{"compound": "hexagonal Hf₄SnAsN₂", "space_group": "No. 187", "system": "point defect V_Hf⁰ (site 2 of 2), 32-atom simulation cell, with respect to the elemental phases", "method": "PET-OMat-S (machine-learned potential)", "defect formation energy [eV]": 1.79}
{"compound": "orthorhombic Hf₂ZrTiN₂", "space_group": "No. 38", "method": "HSE06 hybrid DFT", "average DOS within approximately ±0.4 eV of the Fermi level [states/eV per atom]": 0.342}
{"compound": "tetragonal Ti₄IrRh", "space_group": "No. 123", "method": "r2SCAN meta-GGA", "mean atomic volume [Å3/atom]": 15.2}
{"compound": "rhombohedral MgSc₂MnO₆ (112̄0)", "space_group": "No. 148", "system": "7.9 Å thick film", "method": "r2SCAN meta-GGA", "electron affinity (EA) [eV]": 4.40}
{"compound": "tetragonal Ru₄Al₃B₂", "space_group": "No. 123", "system": "point defect V_Al⁰ (next to 2 Al, 4 B and 8 Ru), 36 atoms per supercell", "method": "HSE12s", "average DOS within approximately ±0.4 eV of the Fermi level [states/eV per atom]": 0.244}
{"compound": "tetragonal Hf₄IrPd", "space_group": "No. 124", "system": "point defect Au_Pd, 1 out of 4", "method": "PET-OMat-S (machine-learned potential)", "substitutional energy [eV]": 0.38}
{"compound": "triclinic Au₅BiS₄", "space_group": "No. 2", "system": "point defect P_S (2-fold site), 1 out of 12", "method": "HSE06 hybrid DFT", "remark": "doubtful: it includes the strain energy of another functional's geometry", "substitutional energy [eV]": 0.90}
{"compound": "Ti2Nb4CN5", "space_group": "P1", "system": "neutral Nb vacancy (site 1 of 4), 36-atom cell, from the pure elements", "method": "r2SCAN+D3(BJ)", "defect formation energy [eV]": 1.53}
{"compound": "orthorhombic Ag₂CuAl₂", "space_group": "No. 69", "method": "N12", "average DOS within approximately ±0.4 eV of the Fermi level [states/eV per atom]": 0.346}
{"compound": "PbSnSSe", "space_group": "Cm", "system": "As substituting for Se (next to 2 Pb and 3 Sn), 1 in 6", "method": "N12", "remark": "doubtful: it includes the strain energy of another functional's geometry", "substitutional energy [eV]": 1.51}
{"compound": "tetragonal Ga₂SiS", "space_group": "No. 122", "system": "point defect Sb_Si, x_Sb = 25%", "method": "HSE06 hybrid DFT", "calculated widest gap in the density of states around EF [eV]": 1.710, "calculated HOMO-LUMO gap [eV]": 0.000}
{"compound": "Cu3Au-type PtNi₃ (311)", "system": "6.5 Å thick film", "method": "DFT (PBEsol)", "work function [eV]": 5.03}
{"compound": "rhombohedral CsAcS₂", "space_group": "No. 160", "method": "DFT (PBEsol)", "mean atomic volume [Å3/atom]": 33.8}
{"compound": "IrP2", "space_group": "P21/c", "system": "(010) surface, 8.7 Å film", "method": "HISS", "remark": "doubtful: it includes the strain energy of another functional's geometry", "specific surface energy [J/m^2]": 2.12}
{"compound": "tetragonal La₂Ir₄ZnGe₃", "space_group": "No. 115", "system": "point defect Nᵢ⁰, 30-atom simulation cell, with respect to the elemental phases", "method": "optB88-vdW", "remark": "doubtful: it includes the strain energy of another functional's geometry", "defect formation energy [eV]": 0.74}
{"compound": "monoclinic LaRhSb₂", "space_group": "No. 12", "system": "point defect Ni_Rh, 1 out of 8", "method": "SCAN+rVV10", "remark": "doubtful: it includes the strain energy of another functional's geometry", "substitutional energy [eV]": 0.26}
{"compound": "orthorhombic In₃AsSSe₂", "space_group": "No. 31", "method": "DD-r2SCANH", "calculated widest gap in the density of states around EF [eV]": 1.290, "calculated HOMO-LUMO gap [eV]": 1.290}
{"compound": "LaPtAuAl₂", "system": "(100) slab, ca. 9 Å thick, in the ordered crystal's own setting", "method": "HSEsol", "work function [eV]": 3.96}
{"compound": "rhombohedral BaRh₂In (112̄0)", "space_group": "No. 166", "system": "11.5 Å thick film", "method": "r2SCAN meta-GGA", "average nearest-neighbor distance ⟨dNN⟩ [Å]": 2.690, "height difference between the highest and lowest nuclei in the film [Å]": 9.745, "closest atom–atom distance [Å]": 2.563}
{"compound": "monoclinic TiSnSe₄", "space_group": "No. 12", "system": "2D slab, 4 ML", "method": "DFT-LDA", "work function [eV]": 6.04}
{"compound": "tetragonal Fe₂CrCSn", "space_group": "No. 123", "method": "r2SCAN meta-GGA", "cell parameter a [Å]": 3.906, "c-axis lattice parameter [Å]": 4.061}
{"compound": "tetragonal ordered Mg₀.₅Zn₀.₅O", "space_group": "No. 122", "system": "point defect Li_Zn, doped with 12.5% lithium and biaxially strained by +0.75% in the (001) plane", "experiment": "Mg0.5Zn0.5O (alloy): band gap 4.5 eV (film, metastable solid solution)", "method": "DFT-LDA", "remark": "doubtful: the moment doesn't fit the electron count, so bands are partly filled on this k-mesh", "calculated widest gap in the density of states around EF [eV]": 2.180, "calculated HOMO-LUMO gap [eV]": 0.000}
{"compound": "BaRh2B2", "space_group": "I4/mmm", "system": "neutral B vacancy, 25-atom cell, from the pure elements", "method": "DFT (PBEsol)", "defect formation energy [eV]": 1.76}
{"compound": "trigonal Zr₅Si₃N", "space_group": "No. 162", "system": "point defect V_N⁰, 54 atoms per supercell", "method": "HSE06 hybrid DFT", "average DOS within approximately ±0.4 eV of the Fermi level [states/eV per atom]": 0.356}
{"compound": "monoclinic GaAlB₂P₄ (010)", "space_group": "No. 8", "system": "8.7 Å thick film", "method": "vdW-DF-cx", "electron affinity (EA) [eV]": 4.76}
{"compound": "hexagonal Zr₂MoB₆ (101̄0)", "space_group": "No. 191", "system": "13.9 Å thick film", "method": "r2SCAN meta-GGA", "average DOS within approximately ±0.2 eV of the Fermi level [states/eV per atom]": 0.369}
{"compound": "CuCd6InO8", "space_group": "P-42m", "system": "Zn substituting for Cd (site 3 of 3), 1 in 12", "method": "r2SCAN meta-GGA", "substitutional energy [eV]": -0.94}
{"compound": "orthorhombic W₂Mo (001)", "space_group": "No. 63", "system": "11.1 Å thick film", "method": "DFT-LDA", "remark": "doubtful: it includes the strain energy of another functional's geometry", "specific surface energy [J/m^2]": 3.70}
{"compound": "rhombohedral Sr₃Ca₃SnS₈", "space_group": "No. 166", "system": "point defect Sb_Ca, 1 out of 6", "method": "r2SCAN meta-GGA", "cell parameter a [Å]": 8.152, "c-axis lattice parameter [Å]": 20.49, "⟨dNN⟩ (dopant site, 6-fold coordination) [Å]": 2.811, "change in cell volume per atom [%]": -0.320}
{"compound": "Rb2BaO2", "space_group": "C2/m", "system": "La substituting for Ba, 1 in 7", "method": "HSE06 hybrid DFT", "calculated widest gap in the density of states around EF [eV]": 0.463, "calculated HOMO-LUMO gap [eV]": 0.000}
{"compound": "calcium metagermanate wollastonite", "system": "point defect Cu_Ge (site 2 of 3), 1 out of 6", "method": "r2SCAN meta-GGA", "substitutional energy [eV]": 6.26}
{"compound": "orthorhombic La₃PAs₂", "space_group": "No. 71", "method": "DFT (PBEsol)", "average DOS within approximately ±0.2 eV of the Fermi level [states/eV per atom]": 0.118, "modulus of rigidity (Hill average) [GPa]": 43.89, "Young's modulus (Voigt–Reuss–Hill average) [GPa]": 109.5, "Poisson's ratio νH in the Hill approximation": 0.248, "longitudinal wave velocity of the polycrystalline aggregate [km s⁻¹]": 4.717, "transverse wave speed cT in a polycrystalline solid [km s⁻¹]": 2.732}